{"formula": "MgHgZnSe3", "sg": "P3m1", "case": "-1% biaxial strain in the (11-20) plane", "xc": "r2SCAN", "strain-induced change in total energy [meV atom⁻¹]": 1.390, "mean in-plane stress σ_∥ (positive = tensile) [GPa]": -0.854}
{"formula": "B2NP", "sg": "Pmc21", "case": "+1.2% biaxial strain in the (001) plane", "xc": "rSCAN", "strain-induced change in total energy [meV atom⁻¹]": 4.635, "mean in-plane stress σ_∥ (positive = tensile) [GPa]": 7.334}
{"formula": "Cs2TiF4Cl2", "sg": "C2/m", "case": "+1.6% biaxial strain in the (001) plane, other dimensions held", "xc": "PBEsol", "strain-induced change in total energy [meV atom⁻¹]": 1.062, "mean in-plane stress σ_∥ (positive = tensile) [GPa]": 0.382}
{"formula": "orthorhombic ordered Sn0.125Si0.875", "sg": "Amm2", "case": "+2.25% uniaxial strain along [001], other dimensions held", "xc": "r2SCAN", "strain-induced change in total energy [meV atom⁻¹]": 4.983, "uniaxial stress (+ tensile, − compressive) [GPa]": 3.250}
{"formula": "MgHgS2", "sg": "P-4m2", "case": "-3% uniaxial strain along [100], other dimensions held", "xc": "PBEsol", "strain-induced change in total energy [meV atom⁻¹]": 6.121, "uniaxial stress (+ tensile, − compressive) [GPa]": -2.742}
{"formula": "In2AlAsSb2", "sg": "I-4m2", "case": "+4.5% biaxial strain in the (001) plane", "xc": "PET-OMat-S (machine-learned potential)", "strain-induced change in total energy [meV atom⁻¹]": 23.88, "mean in-plane stress σ_∥ (positive = tensile) [GPa]": 2.534}
{"formula": "rhombohedral Al4In3P7", "sg": "R3m", "case": "+2.4% uniaxial strain along [1-100]", "xc": "PET-OMAD-S (machine-learned potential)", "strain-induced change in total energy [meV atom⁻¹]": 3.973, "uniaxial stress (+ tensile, − compressive) [GPa]": 2.362}
{"formula": "LaLiSTe", "sg": "R-3m", "case": "-0.75% biaxial strain in the (10-10) plane", "xc": "r2SCAN+SOC", "strain-induced change in total energy [meV atom⁻¹]": 0.667, "mean in-plane stress σ_∥ (positive = tensile) [GPa]": -0.514}